compound; symmetry; functional; result
ReTlCl4; P-1, #2; r2SCAN+rVV10; occupied Cl 3p band centre relative to the VBM -3.16 eV
MgCuAl3; P21/m; r²SCAN; "R at λ = 450 nm 81 %; R at λ = 550 nm 79 %; R at λ = 633 nm 79 %; R at λ = 650 nm 80 %"
CaNi6P4; P-6m2; r²SCAN; "R at λ = 450 nm 42 %; R at λ = 550 nm 42 %; R at λ = 633 nm 48 %; R at λ = 650 nm 48 %"
CaLuAl3O7; P21; HSE; calculated energy band gap 5.80 eV
Mo11W; Immm, #71; r²SCAN; "CIELAB lightness L* 81; colour parameter a* 0.00; b* value -1; CIE 1976 a,b chroma 1"
Sr8GeBi5; I-4, #82; r2SCAN+rVV10; magnetization M 0.00 μB per atom
InF; P4/nmm, #129; r2SCAN+rVV10; "Drude plasma frequency 2.31 eV; rms Fermi velocity ⟨v_F²⟩^(1/2) 7.07 ×10⁵ m/s; product of resistivity and mean free path 67.3 ×10⁻¹⁶ Ω m²; minimum plasma energy ħω_p 1.91 eV; largest intraband plasma frequency 2.48 eV; product of resistivity and electron mean free path along the most favourable axis 61.7 ×10⁻¹⁶ Ω m²"
GaAgI4; I-4, #82; r2SCAN+rVV10; "4d orbital population per Ag atom (occupied states) 9.9; occupied Ag 4d band centre relative to the VBM -2.60 eV; 4s orbital population per Ga atom (occupied states) 1.1; occupied Ga 4s band centre relative to the VBM -7.04 eV; 4p orbital population per Ga atom (occupied states) 1.8; 5p orbital population per I atom (occupied states) 5.2"
RuLaSbO6; P312, #149; r²SCAN; density ρ 6.09 g/cm³
CrGeON; P4/mmm, #123; r²SCAN; "R at λ = 450 nm 33 %; R at λ = 550 nm 45 %; R at λ = 633 nm 68 %; R at λ = 650 nm 69 %"
Ga2Sc; Cmmm, #65; r²SCAN; "CIELAB lightness L* 82; colour parameter a* 1; b* value 2; CIE 1976 a,b chroma 2"
Ni3Fe3Si2; Pmmm, #47; r²SCAN; formation enthalpy -0.29 eV per atom